Relaxed structures from a DFT study of CH3 adsorbed on Al/Ni-terminated NiAl(110) precovered with 7.5 CH3 per nm²

They can include metastable forms and reference structures, such as a clean host or a free molecule. Learned potentials proposed many of the starting structures, and made any amorphous part.

A slab (Al32C8H24Ni32), relaxed in rev-vdW-DF2 with the first 32 atoms held:
96
Lattice="9.9787 0 0 -3.3262 9.408 0 0 0 22.5" pbc="T T F"
Ni 0 0 6
Al 2.495 0 6
Ni 4.989 0 6
Al 7.484 0 6
Al -0.832 2.352 6
Ni 1.663 2.352 6
Al 4.158 2.352 6
Ni 6.652 2.352 6
Ni -1.663 4.704 6
Al 0.832 4.704 6
Ni 3.326 4.704 6
Al 5.821 4.704 6
Al -2.495 7.056 6
Ni 0 7.056 6
Al 2.495 7.056 6
Ni 4.989 7.056 6
Al 0.832 1.176 8.037
Ni 3.326 1.176 8.037
Al 5.821 1.176 8.037
Ni 8.316 1.176 8.037
Ni 0 3.528 8.037
Al 2.495 3.528 8.037
Ni 4.989 3.528 8.037
Al 7.484 3.528 8.037
Al -0.832 5.88 8.037
Ni 1.663 5.88 8.037
Al 4.158 5.88 8.037
Ni 6.653 5.88 8.037
Ni -1.663 8.232 8.037
Al 0.832 8.232 8.037
Ni 3.326 8.232 8.037
Al 5.821 8.232 8.037
Al 4.177 2.338 9.964
Al 0.851 4.691 9.964
Al -2.476 7.043 9.964
Al 4.177 9.394 9.964
Ni 0.038 0.008 10.097
Al -0.812 2.338 10.105
Ni 1.668 2.313 10.097
Ni 6.691 2.36 10.097
Ni 3.365 4.712 10.097
Al 5.84 4.69 10.105
Ni 8.32 4.665 10.097
Al 2.514 7.042 10.105
Ni 4.994 7.017 10.097
Ni 0.039 7.064 10.097
Al -0.812 9.394 10.105
Ni 1.668 9.369 10.097
Ni 8.232 1.102 11.94
Ni 3.368 1.279 11.94
Ni 4.906 3.454 11.94
Ni 0.042 3.631 11.94
Ni 1.58 5.806 11.94
Ni 6.694 5.983 11.94
Ni -1.747 8.159 11.94
Ni 3.368 8.335 11.94
Al 5.797 1.193 12.01
Al 2.47 3.545 12.01
Al -0.855 5.897 12.01
Al 5.797 8.249 12.01
Al 0.844 1.167 12.309
Al 7.497 3.519 12.309
Al 4.171 5.871 12.309
Al 0.844 8.223 12.309
C 4.658 1.999 13.657
C 1.331 4.349 13.657
C -1.994 6.703 13.657
C 4.658 9.053 13.657
H 8.046 0.694 14.012
H 3.69 1.59 14.012
H 4.719 3.048 14.012
H 0.363 3.943 14.012
H 1.394 5.398 14.012
H 7.017 6.294 14.012
H -1.934 7.752 14.012
H 3.689 8.646 14.012
H 5.427 1.456 14.244
H 2.099 3.805 14.244
H -1.225 6.161 14.243
H 5.425 8.509 14.244
C 0.829 1.177 14.359
C 7.482 3.53 14.359
C 4.155 5.881 14.359
C 0.83 8.234 14.359
H 0.734 0.161 14.773
H 1.757 1.601 14.774
H -0.01 1.773 14.752
H 7.395 2.514 14.774
H 8.408 3.961 14.773
H 6.64 4.12 14.752
H 4.06 4.865 14.773
H 5.083 6.304 14.774
H 3.317 6.477 14.752
H 0.741 7.218 14.774
H 1.756 8.663 14.773
H -0.012 8.825 14.752

A slab (Al32C8H24Ni32), relaxed in rev-vdW-DF2 with the first 32 atoms held:
96
Lattice="9.9787 0 0 -3.3262 9.408 0 0 0 22.5" pbc="T T F"
Ni 0 0 6
Al 2.495 0 6
Ni 4.989 0 6
Al 7.484 0 6
Al -0.832 2.352 6
Ni 1.663 2.352 6
Al 4.158 2.352 6
Ni 6.652 2.352 6
Ni -1.663 4.704 6
Al 0.832 4.704 6
Ni 3.326 4.704 6
Al 5.821 4.704 6
Al -2.495 7.056 6
Ni 0 7.056 6
Al 2.495 7.056 6
Ni 4.989 7.056 6
Al 0.832 1.176 8.037
Ni 3.326 1.176 8.037
Al 5.821 1.176 8.037
Ni 8.316 1.176 8.037
Ni 0 3.528 8.037
Al 2.495 3.528 8.037
Ni 4.989 3.528 8.037
Al 7.484 3.528 8.037
Al -0.832 5.88 8.037
Ni 1.663 5.88 8.037
Al 4.158 5.88 8.037
Ni 6.653 5.88 8.037
Ni -1.663 8.232 8.037
Al 0.832 8.232 8.037
Ni 3.326 8.232 8.037
Al 5.821 8.232 8.037
Al 4.179 2.337 9.963
Al 0.853 4.689 9.963
Al -2.473 7.041 9.963
Al 4.179 9.393 9.963
Ni 0.041 0.006 10.097
Al -0.81 2.337 10.105
Ni 1.671 2.311 10.097
Ni 6.693 2.358 10.097
Ni 3.367 4.71 10.097
Al 5.842 4.689 10.105
Ni 8.323 4.663 10.097
Al 2.516 7.04 10.105
Ni 4.997 7.015 10.097
Ni 0.041 7.062 10.097
Al -0.81 9.392 10.105
Ni 1.671 9.367 10.097
Ni 8.235 1.1 11.94
Ni 3.371 1.277 11.94
Ni 4.909 3.452 11.94
Ni 0.045 3.629 11.94
Ni 1.583 5.804 11.94
Ni 6.697 5.981 11.94
Ni -1.744 8.156 11.94
Ni 3.371 8.333 11.94
Al 5.8 1.191 12.011
Al 2.473 3.542 12.011
Al -0.853 5.895 12.011
Al 5.8 8.247 12.011
Al 0.847 1.165 12.308
Al 7.499 3.517 12.308
Al 4.174 5.869 12.308
Al 0.847 8.221 12.308
C 4.662 1.995 13.657
C 1.335 4.347 13.657
C -1.991 6.699 13.657
C 4.661 9.051 13.657
H 8.05 0.691 14.013
H 3.694 1.587 14.013
H 4.724 3.043 14.013
H 0.367 3.939 14.012
H 1.398 5.395 14.013
H 7.02 6.291 14.012
H -1.928 7.748 14.013
H 3.693 8.643 14.012
H 5.431 1.451 14.243
H 2.104 3.802 14.243
H -1.222 6.155 14.243
H 5.43 8.507 14.243
C 0.832 1.175 14.358
C 7.485 3.527 14.358
C 4.158 5.879 14.358
C 0.833 8.23 14.358
H 0.738 0.159 14.772
H 1.759 1.6 14.773
H -0.008 1.769 14.751
H 7.391 2.511 14.772
H 8.412 3.952 14.773
H 6.645 4.121 14.751
H 4.063 4.863 14.772
H 5.086 6.303 14.773
H 3.319 6.474 14.751
H 0.738 7.215 14.772
H 1.76 8.655 14.773
H -0.007 8.825 14.751

A slab (Al32C8H24Ni32), relaxed in rev-vdW-DF2 with the first 32 atoms held:
96
Lattice="9.9787 0 0 -3.3262 9.408 0 0 0 22.5" pbc="T T F"
Ni 0 0 6
Al 2.495 0 6
Ni 4.989 0 6
Al 7.484 0 6
Al -0.832 2.352 6
Ni 1.663 2.352 6
Al 4.158 2.352 6
Ni 6.652 2.352 6
Ni -1.663 4.704 6
Al 0.832 4.704 6
Ni 3.326 4.704 6
Al 5.821 4.704 6
Al -2.495 7.056 6
Ni 0 7.056 6
Al 2.495 7.056 6
Ni 4.989 7.056 6
Al 0.832 1.176 8.037
Ni 3.326 1.176 8.037
Al 5.821 1.176 8.037
Ni 8.316 1.176 8.037
Ni 0 3.528 8.037
Al 2.495 3.528 8.037
Ni 4.989 3.528 8.037
Al 7.484 3.528 8.037
Al -0.832 5.88 8.037
Ni 1.663 5.88 8.037
Al 4.158 5.88 8.037
Ni 6.653 5.88 8.037
Ni -1.663 8.232 8.037
Al 0.832 8.232 8.037
Ni 3.326 8.232 8.037
Al 5.821 8.232 8.037
Al 4.173 2.341 9.964
Al 0.847 4.694 9.964
Al -2.48 7.045 9.964
Al 4.173 9.398 9.964
Ni 0.035 0.012 10.097
Al -0.816 2.341 10.106
Ni 1.664 2.316 10.096
Ni 6.687 2.364 10.096
Ni 3.361 4.716 10.097
Al 5.837 4.693 10.106
Ni 8.316 4.668 10.097
Al 2.51 7.045 10.106
Ni 4.99 7.02 10.097
Ni 0.035 7.068 10.097
Al -0.816 9.397 10.106
Ni 1.664 9.372 10.097
Ni 8.225 1.106 11.941
Ni 3.362 1.285 11.941
Ni 4.899 3.458 11.941
Ni 0.036 3.637 11.941
Ni 1.573 5.81 11.941
Ni 6.689 5.989 11.941
Ni -1.753 8.162 11.941
Ni 3.362 8.341 11.941
Al 5.791 1.198 12.009
Al 2.464 3.549 12.009
Al -0.862 5.902 12.009
Al 5.791 8.254 12.009
Al 0.839 1.171 12.309
Al 7.491 3.523 12.309
Al 4.165 5.875 12.308
Al 0.839 8.227 12.308
C 4.65 2.006 13.655
C 1.323 4.356 13.656
C -2.001 6.71 13.656
C 4.649 9.06 13.656
H 8.039 0.7 14.014
H 3.684 1.597 14.015
H 4.712 3.055 14.013
H 0.356 3.947 14.014
H 1.387 5.404 14.014
H 7.011 6.3 14.015
H -1.939 7.758 14.013
H 3.682 8.652 14.014
H 5.422 1.463 14.238
H 2.093 3.81 14.238
H -1.229 6.167 14.239
H 5.42 8.515 14.238
C 0.822 1.182 14.359
C 7.475 3.536 14.359
C 4.149 5.887 14.359
C 0.825 8.24 14.359
H 0.726 0.167 14.775
H 1.75 1.606 14.775
H -0.016 1.779 14.752
H 7.385 2.52 14.775
H 8.401 3.965 14.774
H 6.633 4.128 14.751
H 4.052 4.872 14.774
H 5.077 6.309 14.774
H 3.311 6.484 14.751
H 0.745 7.223 14.775
H 1.747 8.678 14.773
H -0.022 8.825 14.751

A slab (Al32C8H24Ni32), relaxed in rev-vdW-DF2 with the first 32 atoms held:
96
Lattice="9.9787 0 0 -3.3262 9.408 0 0 0 22.5" pbc="T T F"
Ni 0 0 6
Al 2.495 0 6
Ni 4.989 0 6
Al 7.484 0 6
Al -0.832 2.352 6
Ni 1.663 2.352 6
Al 4.158 2.352 6
Ni 6.652 2.352 6
Ni -1.663 4.704 6
Al 0.832 4.704 6
Ni 3.326 4.704 6
Al 5.821 4.704 6
Al -2.495 7.056 6
Ni 0 7.056 6
Al 2.495 7.056 6
Ni 4.989 7.056 6
Al 0.832 1.176 8.037
Ni 3.326 1.176 8.037
Al 5.821 1.176 8.037
Ni 8.316 1.176 8.037
Ni 0 3.528 8.037
Al 2.495 3.528 8.037
Ni 4.989 3.528 8.037
Al 7.484 3.528 8.037
Al -0.832 5.88 8.037
Ni 1.663 5.88 8.037
Al 4.158 5.88 8.037
Ni 6.653 5.88 8.037
Ni -1.663 8.232 8.037
Al 0.832 8.232 8.037
Ni 3.326 8.232 8.037
Al 5.821 8.232 8.037
Al -0.817 2.342 9.963
Al 5.835 4.694 9.963
Al 2.509 7.045 9.964
Al -0.817 9.398 9.963
Ni 5.024 0.012 10.097
Al 4.173 2.341 10.106
Ni 6.653 2.316 10.097
Ni 1.697 2.364 10.097
Ni -1.629 4.716 10.096
Al 0.847 4.693 10.106
Ni 3.326 4.668 10.096
Al -2.48 7.045 10.106
Ni 0 7.02 10.096
Ni 5.023 7.068 10.097
Al 4.173 9.397 10.106
Ni 6.652 9.372 10.096
Ni 3.235 1.106 11.941
Ni 8.351 1.286 11.941
Ni -0.091 3.459 11.941
Ni 5.025 3.637 11.941
Ni 6.561 5.81 11.941
Ni 1.698 5.989 11.941
Ni 3.235 8.162 11.941
Ni -1.628 8.341 11.941
Al 0.8 1.198 12.008
Al 7.453 3.55 12.008
Al 4.127 5.901 12.009
Al 0.801 8.254 12.009
Al 5.827 1.171 12.308
Al 2.501 3.523 12.309
Al -0.825 5.876 12.309
Al 5.827 8.227 12.308
C -0.344 2.003 13.655
C 6.313 4.358 13.655
C 2.985 6.706 13.656
C -0.34 9.063 13.655
H 3.048 0.703 14.013
H 8.666 1.596 14.011
H -0.278 3.05 14.015
H 5.348 3.948 14.015
H 6.375 5.407 14.013
H 2.016 6.299 14.012
H 3.051 7.752 14.016
H -1.306 8.653 14.015
H 0.424 1.454 14.238
H 7.086 3.816 14.238
H 3.752 6.156 14.239
H 0.433 8.521 14.238
C 5.811 1.183 14.359
C 2.483 3.532 14.359
C -0.841 5.889 14.359
C 5.81 8.238 14.359
H 5.729 0.167 14.775
H 6.733 1.62 14.774
H 4.965 1.769 14.75
H 2.361 2.518 14.772
H 3.42 3.931 14.777
H 1.658 4.148 14.751
H -0.924 4.873 14.775
H 0.082 6.324 14.773
H -1.686 6.476 14.751
H 5.709 7.222 14.773
H 6.739 8.656 14.775
H 4.973 8.838 14.751

A slab (Al32C7H21Ni32), relaxed in rev-vdW-DF2 with the first 32 atoms held:
92
Lattice="9.9787 0 0 -3.3262 9.408 0 0 0 22.5" pbc="T T F"
Ni 0 0 6
Al 2.495 0 6
Ni 4.989 0 6
Al 7.484 0 6
Al -0.832 2.352 6
Ni 1.663 2.352 6
Al 4.158 2.352 6
Ni 6.652 2.352 6
Ni -1.663 4.704 6
Al 0.832 4.704 6
Ni 3.326 4.704 6
Al 5.821 4.704 6
Al -2.495 7.056 6
Ni 0 7.056 6
Al 2.495 7.056 6
Ni 4.989 7.056 6
Al 0.832 1.176 8.037
Ni 3.326 1.176 8.037
Al 5.821 1.176 8.037
Ni 8.316 1.176 8.037
Ni 0 3.528 8.037
Al 2.495 3.528 8.037
Ni 4.989 3.528 8.037
Al 7.484 3.528 8.037
Al -0.832 5.88 8.037
Ni 1.663 5.88 8.037
Al 4.158 5.88 8.037
Ni 6.653 5.88 8.037
Ni -1.663 8.232 8.037
Al 0.832 8.232 8.037
Ni 3.326 8.232 8.037
Al 5.821 8.232 8.037
Al 4.164 2.347 9.97
Al 0.837 4.7 9.969
Al -2.482 7.047 9.974
Al 4.175 9.396 9.963
Ni 0.04 0.015 10.104
Ni 1.667 2.314 10.074
Al 9.152 2.335 10.078
Ni 6.685 2.365 10.091
Ni 3.363 4.713 10.074
Al 5.831 4.693 10.119
Ni 8.301 4.689 10.079
Ni 4.988 7.013 10.104
Ni 0.01 7.075 10.079
Al 2.513 7.057 10.078
Al -0.818 9.403 10.119
Ni 1.661 9.373 10.091
Ni 8.23 1.113 11.932
Ni 0.024 3.598 11.891
Ni 1.605 5.834 11.891
Ni 3.357 8.334 11.932
Al 5.792 1.196 12.002
Ni 3.359 1.303 11.953
Ni 4.881 3.454 11.953
Al 2.417 3.583 12.036
Ni 6.701 5.992 11.954
Ni -1.753 8.149 11.954
Al 5.79 8.254 12.013
Al -0.804 5.861 12.076
Al 0.843 1.201 12.331
Al 7.487 3.53 12.298
Al 4.138 5.861 12.331
Al 0.83 8.229 12.298
C 4.658 1.998 13.655
C -2.038 6.733 13.661
C 4.656 9.056 13.657
H 8.047 0.696 14.013
H 3.698 1.585 14.028
H 4.728 3.041 14.028
H 6.971 6.328 14.019
H -1.979 7.783 14.019
H 3.69 8.646 14.013
H 5.439 1.446 14.217
H -1.269 6.19 14.248
H 5.426 8.512 14.242
C 7.544 3.527 14.343
C 0.853 8.175 14.343
C 0.816 1.292 14.373
C 4.045 5.857 14.373
H -0.033 1.898 14.724
H 8.528 3.874 14.697
H 3.187 6.45 14.724
H 0.852 7.132 14.696
H 0.743 0.298 14.844
H 1.733 1.769 14.752
H 7.389 2.521 14.761
H 6.771 4.185 14.769
H 3.905 4.832 14.752
H 4.955 6.262 14.844
H -0.025 8.686 14.769
H 1.751 8.655 14.761
